DFT results

monoclinic tungsten arsenide (WAs<sub>2</sub>) in C2/m, No. 12, +2.4% equibiaxial strain in (010), other strain components zero
functional: r2SCAN meta-GGA
N(E) within ~0.2 eV of E<sub>F</sub>: 0.395 states/eV per atom
strain energy E<sub>s</sub>: 23.54 meV per atom
mean in-plane stress (negative in compression): 8.513 GPa

Cd2Hg2ZnS5 in R3m
functional: r2SCAN+D3(BJ)-ATM+SOC
calculated minimum direct band gap: 0.592 eV

orthorhombic strontium tantalum nitride (Sr<sub>3</sub>TaN<sub>3</sub>) in Cmcm, No. 63
functional: HSE06 hybrid DFT
calculated minimum direct band gap: 1.740 eV

orthorhombic Pd<sub>5</sub>In intermetallic in Cmmm, No. 65
functional: DFT-LDA
N(E) within ~0.2 eV of E<sub>F</sub>: 0.928 states/eV per atom

monoclinic Cu<sub>2</sub>ZnSiSeSTe<sub>2</sub> in Cm, No. 8
functional: r2SCAN meta-GGA
highest phonon frequency at q = 0 for the cell used in the calculation: 419.8 cm-1
E<sub>mix</sub> (ref. Cu<sub>2</sub>ZnSiS<sub>2</sub>Te<sub>2</sub> and Cu<sub>2</sub>ZnSiSe<sub>2</sub>Te<sub>2</sub>, both Fmm2): -1.240 meV per atom

Zr<sub>2</sub>InC MAX phase
functional: HSE06 hybrid DFT
calculated E<sub>g</sub>: 0.0 eV

K2NaH2F in Cm, +1.2% biaxial strain in the (001) plane
functional: r2SCAN meta-GGA
strain energy E<sub>s</sub>: 0.773 meV per atom
mean in-plane stress (negative in compression): 0.551 GPa

rhombohedral potassium zinc antimonide (K<sub>4</sub>ZnSb<sub>2</sub>) in R-3m, No. 166
functional: HSE06 hybrid DFT
formation enthalpy: -0.5 eV per atom